Computed values

We ran SevenNet-0 (machine-learned potential) on BaCaMnZn2As2O2 in #107 and found that its Hill shear modulus is 22.82 GPa, its E_VRH is 60.54 GPa, its C11 is 106.4 GPa, its C12 is 56.71 GPa, its C13 is 35.12 GPa and its C33 is 73.64 GPa.

When Li2Y2SiS6 in #9 is calculated with SevenNet-0 (machine-learned potential), the Hill shear modulus is 12.08 GPa, the E_VRH is 32.20 GPa, the Poisson's ratio (Hill) is 0.333, the speed of sound (longitudinal, polycrystalline) is 4.174 km/s, the speed of sound (shear waves, polycrystal) is 2.088 km/s and the Debye temperature from elastic constants is 247.2 K.

When Ba2UCdO6 in #225 is calculated with MACE-MPA-0 (machine-learned potential), the Hill shear modulus is 41.85 GPa, the E_VRH is 110.1 GPa, the Poisson's ratio (Hill) is 0.316, the speed of sound (longitudinal, polycrystalline) is 4.670 km/s, the speed of sound (shear waves, polycrystal) is 2.423 km/s and the Debye temperature from elastic constants is 315.3 K.

When Mo2NiCo in #123 is calculated with MACE-MPA-0 (machine-learned potential), the Hill shear modulus is 94.52 GPa, the E_VRH is 251.6 GPa, the C11 is 318.5 GPa, the C12 is 231.9 GPa, the C13 is 183.4 GPa and the C33 is 400.1 GPa.

We ran GGA-PBEsol on Sr4CuAuSb2 in P4/mmm and found that its Hill shear modulus is 24.80 GPa, its E_VRH is 61.88 GPa, its C11 is 72.96 GPa, its C12 is 29.60 GPa and its C13 is 20.55 GPa.

We ran PET-OMat-S (machine-learned potential) on BaMg2LaFe in #74 (Imma ordering) and found that its Hill shear modulus is 18.83 GPa, its E_VRH is 47.53 GPa, its highest Γ-point phonon frequency of the simulation cell is 240.8 cm-1, its relative energy vs. P4/mmm ordering is 70.34 meV atom⁻¹, its Poisson's ratio (Hill) is 0.262 and its speed of sound (longitudinal, polycrystalline) is 3.640 km/s.

We ran PET-OMat-S (machine-learned potential) on Li3Zn in #225 and found that its Hill shear modulus is 7.75 GPa, its E_VRH is 20.84 GPa, its C11 is 25.13 GPa, its C12 is 21.02 GPa, its C44 is 17.20 GPa and its Poisson's ratio (Hill) is 0.345.

When ordered TlOCl0.5Br0.5 in #25 is calculated with MACE-MPA-0+D3(BJ) (machine-learned potential), the Hill shear modulus is 13.11 GPa, the E_VRH is 32.87 GPa and the Poisson's ratio (Hill) is 0.253.